Calculated properties

compound; system; method; minimum bond length from adsorbed-species carbon to surface molybdenum [Å]; minimum bond length from adsorbed-species hydrogen to surface molybdenum [Å]; d_max(C-H) within the adsorbate [Å]
adsorbed CH2 on Mo(110) with preadsorbed PF3 at 3.6 per nm²; cell cross-section 1.12 nm^2; rev-vdW-DF2; 2.18; 2.02; 1.16